W2C (P-31m), F migration by the interstitial mechanism / r2SCAN (remark: not checked against measurements; reaching this path from the most stable site may cost more) / migration energy Em within the (001) plane excluding ZPE: 1.33 eV / zero-point-corrected activation energy for migration in the (001) plane: 1.33 eV
gas-phase Cu(dmap)2 + OH ⟶ Cu(CH3N(CH3)CHCH(CH3)O)(dmap) + H2O, dmap: 1-dimethylamino-2-propoxide / PW6B95-D3(BJ)//ωB97X-D3(BJ) (remark: the same calculation in ωB97M-V missed its lab check on activation energies; spin-contaminated) / activation enthalpy ΔH‡ at 298 K for the singlet pathway from isolated reactants: -25.9 kJ/mol
hydroxylated α-Al2O3(1-102), with 4.1 terminal OH and 4.1 bridging OH per nm², after adsorbing 6.6 HCl per nm², 1.22 nm² cell / r2SCAN+rVV10 (remark: a rebuilt layer, which a real surface needn't reach; the starting surface has a lower form) / average Bader charge on added H atoms coordinated to 1 O: 0.63 e / average H-O distance for added H with 1 bonded O neighbors: 0.982 Å
amorphous In-Ga oxide (In:Ga = 1:1), In atom (neighbours O at 2.14, 2.14, 2.15, 2.15 and 2.19 Å; nearest metal Ga at 3.02 Å; 7.16 Å from the defect) at an O vacancy holding one H (charge 0; as H on metal; the missing O was bonded to 1 In and 2 Ga; nearest metals Ga at 1.8 Å, In at 2.1 Å, Ga at 2.8 Å, In at 3.5 Å and Ga at 3.7 Å) / HSE06 on r2SCAN geometries (remark: not checked against measurements; a learned potential made the glass; it may ionize in a larger cell; this method's Ga and In couplings were 30 to 70% too small in two measured radicals; the isotropic part lacks core polarization; this form is never the stable one in HSE06) / isotropic hyperfine constant A_iso of ¹¹⁵In: 80.0 MHz / weakest principal hyperfine coupling to the indium-115 nucleus: 78.0 MHz / principal hyperfine parameter Aii of ¹¹⁵In (second largest in magnitude): 78.0 MHz / principal ¹¹⁵In hyperfine coupling constant of greatest magnitude: 83.0 MHz
amorphous In-Ga-Zn oxide (In:Ga:Zn = 1:1:2), Zn atom (neighbours O at 1.90, 1.95 and 2.08 Å; H at 1.61 Å; nearest metal In at 3.21 Å; 1.61 Å from the defect) at interstitial H (charge -1; as H on metal; nearest metals Zn at 1.6 Å, Ga at 1.8 Å, Zn at 2.9 Å, Ga at 3.0 Å and Ga at 3.3 Å) / HSE06 on r2SCAN geometries (remark: such values missed their lab check; a learned potential made the glass; usually not the lowest form at this charge; includes a lasting rearrangement of the glass) / electric quadrupole interaction constant C_Q(⁶⁷Zn): 19.8 MHz / asymmetry ηQ of the quadrupole coupling tensor: 0.74
MnCl2 (10-14), reaction Mn(CNCH3)* + CNCH3(g) → Mn(CNCH3)2* at a top Mn atom (originally bonded to 5 Cl), simulation cell with a 1.58 nm² cross-section parallel to the surface / r2SCAN+rVV10 (remark: not checked against measurements; a state may be metastable) / ligand uptake energy (negative = exothermic): -0.64 eV
amorphous InGaZnO_x (In/Ga/Zn molar ratio 1/3/2), O atom (bonded to 2 Ga and 2 Zn at 1.91 to 2.12 Å), sample 6, generated by quenching, no defect introduced / r2SCAN with semicore states (remark: such values missed their lab check; a learned potential made the glass; the sign means little, as η is near 1) / C_Q(¹⁷O): 3.01 MHz
(101) surface of α-cristobalite SiO2 with 4.9 Q³ silanols/nm², band of the O-H stretch of OH bonded to Hf and Si (one mode per cell) at the reacting site before the step Hf-O-H* + Hf(NMe2)4 → Hf-O-Hf(NMe2)3* + HNMe2 (earlier: HfCl4 binds at O-H and loses Cl as HCl, then H2O replaces the grafted group's Cl with OH, releasing HCl (three times)), cell covering 1.6 square nanometres / rev-vdW-DF2 (remark: not checked against measurements) / infrared intensity I⊥ (per cell, field perpendicular to the surface plane): 14 km/mol
hydroxylated HfO2(-111) of the monoclinic phase, with 2.3 terminal and 2.3 bridging OH groups per nm², reaction OH* + MeOH → OMe* + H2O (surface group's replacement), calculated in a cell of 1.31 square nanometers / HSE06-D3(BJ)//r2SCAN+rVV10 (remark: not checked against measurements) / E_ads before reaction (negative = bound): -1.40 eV / ΔE from infinitely separated reactants to infinitely separated products: 0.01 eV / reaction energy from isolated reactants to adsorbed products (before desorption): -1.02 eV / desorption energy of the gas-phase product: 1.03 eV
RuAl (Pm-3m), C-O pair (interstitial C and interstitial O), CsCl type structure, 108-site supercell, 4.21 Å apart, sharing no host neighbours, C beside 2 Al and 4 Ru, O beside 2 Al and 2 Ru / PBEsol on rescaled r2SCAN geometries (remark: not checked against measurements) / binding energy (positive for attraction): -0.017 eV
one Cl atom on free-standing monolayer 1H-MoS2 with two S vacancies, one in each face and as close as they can be, at the transition state for passing through / r2SCAN+rVV10 (remark: bonds of the sheet break open) / vertical distance from the central plane of the sheet: 0.00 Å / net Bader charge of chlorine: -0.68 e / magnetic moment in the PAW sphere of Cl: 0.01 μ_B / minimum Cl(guest)–Mo(sheet) distance: 2.22 Å / largest sheet-atom displacement: 0.64 Å / sheet distortion energy ΔE_dist: 3.77 eV
polar orthorhombic (Pca21) HfO2 with La on 6.25% of the cation sites and compensating vacancies on 1.56% of the O sites, (111) film, +1% biaxial strain, Hf30La2O63 SQS cell, homogeneous polarization switching with polar and spacer layers interchanged / PBEsol (remark: not checked against measurements; the band's highest image may be no saddle) / polarisation switching barrier: 71.1 meV per formula unit
amorphous gallium-zinc oxide (1:1 Ga:Zn), Zn atom (bonded to 3 O and 1 H; to 4 O without the defect; 1.73 Å from the defect) at an O vacancy with one H 2.2 Å away (charge -1; as H on metal; the missing O was bonded to 1 Ga and 3 Zn; the metals nearest to the vacant site are Ga at 1.5 Å, Zn at 1.7 Å, Zn at 1.8 Å, Zn at 2.0 Å and Ga at 3.3 Å) / LAK on r2SCAN geometries (remark: such values missed their lab check; a learned potential made the glass; metals trap two of the electrons) / electric quadrupole interaction constant C_Q(⁶⁷Zn): -11.1 MHz
Mo (Im-3m), interstitial-substitutional C-S pair (S on the Mo site), 108-atom host supercell, defects separated by 2.79 Å, no host atom adjacent to both, 5 molybdenum atoms next to the carbon / r2SCAN / off-centre shift of sulfur relative to its lattice site: 0.47 Å
Mg on Hf's site near the interface of monoclinic HfO2(001) on amorphous SiO2, 1.2 Å into monoclinic HfO2 from interface 2, site bonded to 7 O / TASK (remark: one site in one model; a metastable level in HSE06; involves a charge at which the stack's own anions bond to each other; the same calculation in HSE06 missed its lab check) / E(+2/+1) − Ev, m-HfO2: 0.73 eV / E(+1/0) − Ev, m-HfO2: 0.42 eV
acid dissociation [Hf(C2H5NO2)(OH)2(H2O)3]²⁺ ⇌ [Hf(C2H4NO2)(OH)2(H2O)3]⁺ + H⁺ in water, ligand, in any protonation state: glycinate / ωB97M-V/SMD//B3LYP-D4 with 12 explicit outer waters (remark: this method missed its lab check; the method's mean absolute error on like measurements is 1.6 log units) / acid dissociation exponent at 25 °C: 4.5 / standard Gibbs energy of reaction (ΔrG°) at 25 °C: 25.6 kJ/mol